First-principles data

Within r2SCAN meta-GGA, the two-layer Shockley-type stacking fault with the Zhdanov sequence (6,2) on (0001) in CSi (#186) (4H polytype, Zhdanov notation read towards the Si face, 2% biaxial tensile strain in the plane) (remark: not checked against measurements) is found to have a fault energy of -22.7 mJ/m².

Within DFT (PBEsol), HfRhGe (Pnma) (r2SCAN structure, axes b < a < c) is found to have a mean Fermi velocity of 3.00 ×10⁵ m/s.

CH₂C(CH)OH(a) → CH₂C(CH)O(a) + H(a) on the Pt(111) facet was studied in rev-vdW-DF2 (remark: this method missed its lab check), where its activation barrier from the adsorbed reactant equals 0.86 eV.

An In atom (bonded to 5 O; 3.67 Å from the defect) at an O vacancy holding one H (charge -1; as H on metal; the missing O was bonded to 3 In and 1 Zn; nearest metals In at 1.9 Å, In at 2.2 Å, In at 2.2 Å, In at 2.4 Å and Zn at 2.9 Å) in amorphous 4:2:3 indium-gallium-zinc oxide was studied in HSE06 on r2SCAN geometries (remark: such values missed their lab check, which had only other elements; a learned potential made the glass; it may ionize in a larger cell; metals trap two of the electrons, and in HSE06 such forms are almost never as stable as charge +1), where its quadrupole coupling C_Q of ¹¹⁵In equals -82 MHz.

Within HSE06 hybrid DFT, an O vacancy near the interface of amorphous HfO2 on amorphous InGaZnO4 (0.1 Å into the amorphous InGaZnO4 from interface 2, at a site bonded to 2 Hf + 1 In + 1 Zn) (remark: one site in one model) is found to have a net spin moment (charge state +2) of 0.00 μB and a shortest distance across the vacancy, Zn-In (charge state +2) of 3.03 Å.

Within scalar-relativistic PBE0, an isolated pair of neutral K and Kr atoms (lowest electronic state found, relative to the separate atoms) (remark: not checked against measurements) is found to have an interaction energy (1.2 Å apart) of 68.78 eV, an interaction energy (1.3 Å apart) of 49.98 eV, an interaction energy (1.4 Å apart) of 36.95 eV, an interaction energy (1.5 Å apart) of 27.15 eV, an interaction energy (1.6 Å apart) of 19.93 eV and an interaction energy (1.8 Å apart) of 10.63 eV.

Within r2SCAN+rVV10, the reaction HfCp2Me2 → Hf(C5H5)2Me* + Me* (HfCp2Me2 = bis(cyclopentadienyl)dimethylhafnium) at a full inhibitor layer of (dimethylamino)trimethylsilane (bound by SiMe3(NMe2) → SiC5H14N* + ½ H2; 2.0 per nm²) on clean (110) surface of tungsten (lateral cell area: 1.48 nm²) (remark: not checked against measurements; the inhibitors move aside, over an unknown barrier) is found to have a transition-state energy (relative to the separated reactants) of 1.35 eV, an activation barrier (from the adsorbed state) of 2.01 eV and a shift of the transition-state energy by the inhibitor (inhibited less uninhibited surface, each at its best site) of 3.76 eV.

Within r2SCAN meta-GGA, a Zn atom (bonded to 3 O; to 4 O without the defect; 2.80 Å from the defect) at an O vacancy (charge +2; the missing O was bonded to 4 Zn; nearest metals Zn at 2.3 Å, Zn at 2.7 Å, Zn at 2.8 Å, Zn at 3.4 Å and Zn at 3.7 Å) in amorphous Ga-Zn oxide (Ga:Zn = 1:5) (remark: such values missed their lab check; a learned potential made the glass) is found to have a quadrupole coupling C_Q of ⁶⁷Zn of 43.1 MHz and a field-gradient asymmetry η of 0.58.

Within r2SCAN+rVV10, the reaction O-H* + Hf(NMe2)4 → O-Hf(NMe2)3* + HNMe2 (Hf(NMe2)4 = tetrakis(dimethylamido)hafnium) at a full inhibitor layer of CF3COOH (bound by CF3COOH + OH* → C2O2F3* + H2O; 3.4 per nm²) on a-SiO₂ with an OH site density of 4.1 sites/nm² (lateral cell area: 1.45 nm²) (remark: not checked against measurements; one patch of a glass that a learned potential made; the slab has a lower form) is found to have a reaction energy (from the separated reactants to the adsorbed products) of -0.94 eV and a reaction energy (from the separated reactants to the separated products) of -0.60 eV.

the SiH₃* → SiH₂* + H* step on ruthenium/silicon-terminated CsCl-type RuSi(110) was studied in r2SCAN+rVV10//rev-vdW-DF2 (remark: not checked against measurements), where its reaction energy (each species adsorbed separately) equals 0.36 eV.

the second transition state in the aqueous cleavage of the Hf-N bond of Hf(OH)3-NHHf(OH)3 (a cluster model of the oxidised surface of a nitride of Hf) by HCl (3 further explicit waters, etchant at 1 mol/L, its parts already together, a path on which the metal first binds the new group; at this point: Hf-N breaks) was studied in B3LYP-D4/C-PCM, where its Hf-N distance (bond to the leaving group) equals 3.436 Å and its magnitude of the imaginary frequency equals 80 cm-1.

Within r2SCAN meta-GGA, an O atom (bonded to 4 In; 3.12 Å from the defect) at interstitial H (charge +1; as a hydroxyl; nearest metals Ga at 2.3 Å, In at 2.6 Å, In at 2.8 Å, In at 3.0 Å and In at 3.0 Å) in amorphous In-Ga oxide (In:Ga = 3:1) (remark: not checked against measurements; a learned potential made the glass; without the cell's charged background, about 0.2 eV higher per unit of positive charge; with the core hole its sign may differ) is found to have an initial-state O 1s binding-energy shift (relative to its element's mean in the defect-free film) of -0.11 eV and an initial-state O 1s binding-energy shift (relative to the same atom without the defect) of 0.04 eV.